Calculated properties

1. PdCoLi4O6 (C2): r²SCAN+U avg. spin mag. moment per Co (own + induced) 1 μB
2. YSc2MgPt4 (R-3m): r2SCAN DOS(E_F) (with SOC) 0.56 per eV per atom, cohesion energy calculated with SO coupling 5.45 eV per atom
3. Pd2NbTi (P4/mmm): r2SCAN shortest Ti–Pd distance 2.77 Å, shortest Nb–Nb distance 2.81 Å
4. CuGd2RbSe4 (Cmcm): r²SCAN+rVV10 antiferromagnetic-to-paramagnetic transition temperature 10 K, magnetic transition temperature from mean-field theory (MFT) 15 K, Curie-Weiss temperature θ_CW -19 K, magnon band width 1.2 meV, largest spin-wave velocity 0.62 km s⁻¹, minimum spin-wave velocity 0.32 km s⁻¹
5. BiTlSiS4 (P21/c): r²SCAN+rVV10 heat of formation -0.65 eV per atom
6. Cu2Mg2La (C2/m): r2SCAN atomic volume 21.8 Å^3/atom
7. InGeTe (R-3m): r²SCAN+rVV10 elastic stiffness C11 74.8 GPa, elastic stiffness C12 20.5 GPa, elastic stiffness C13 11.4 GPa, elastic stiffness C33 40.9 GPa, elastic stiffness C44 12.3 GPa, elastic stiffness C14 -1.4 GPa
8. Cu3OF5 (P21): r2SCAN heat of formation -1.54 eV per atom